Computed values

| crystal | symmetry | system | functional | volume [Å³/atom] |
|---|---|---|---|---|
| KNi2P2 | I4/mmm | - | r2SCAN+rVV10 | 18 |
| orthorhombic LuGaAl | Pnma, #62 | no spin | r²SCAN | 19 |